Computed values

Within DFT-r2SCAN, Mg2Ag3Au3 (space group Immm) is found to have a mean Bader basin volume (Mg) of 5.7 Å³, a mean Bader basin volume (Ag) of 19.1 Å³ and a mean Bader basin volume (Au) of 23.8 Å³.
Within DFT-r2SCAN, BaCu2Ga (space group Pmmn, #59) is found to have a mean Bader basin volume (Ba) of 30.2 Å³, a mean Bader basin volume (Cu) of 18.3 Å³ and a mean Bader basin volume (Ga) of 22.9 Å³.
Within DFT-r2SCAN, Y2Ru2Si2C (space group C2/m, #12) is found to have a mean Bader basin volume (Y) of 14.9 Å³, a mean Bader basin volume (Ru) of 19.6 Å³, a mean Bader basin volume (Si) of 17.9 Å³ and a mean Bader basin volume (C) of 12.6 Å³.
Cs2KMoCl6 (space group Fm-3m, #225) was studied in r²SCAN+U+rVV10, where its mean Bader basin volume (Cs) equals 40.1 Å³, its mean Bader basin volume (K) equals 18.6 Å³, its mean Bader basin volume (Mo) equals 13.8 Å³ and its mean Bader basin volume (Cl) equals 33.0 Å³.
La3Ag2In (space group P4/mmm) was studied in DFT-r2SCAN, where its mean Bader basin volume (La) equals 25.5 Å³, its mean Bader basin volume (Ag) equals 30.7 Å³ and its mean Bader basin volume (In) equals 35.2 Å³.
Tm5Ir4Ge10 (space group P4/mbm) was studied in DFT-r2SCAN, where its mean Bader basin volume (Tm) equals 15.4 Å³, its mean Bader basin volume (Ir) equals 22.5 Å³ and its mean Bader basin volume (Ge) equals 18.7 Å³.
ZrPdAs (space group P-62m, #189) was studied in DFT-r2SCAN, where its mean Bader basin volume (Zr) equals 14.5 Å³, its mean Bader basin volume (Pd) equals 18.0 Å³ and its mean Bader basin volume (As) equals 19.3 Å³.
Ni2IrSi (space group Fmmm, #69) was studied in DFT-r2SCAN, where its mean Bader basin volume (Ni) equals 10.2 Å³, its mean Bader basin volume (Ir) equals 17.0 Å³ and its mean Bader basin volume (Si) equals 9.2 Å³.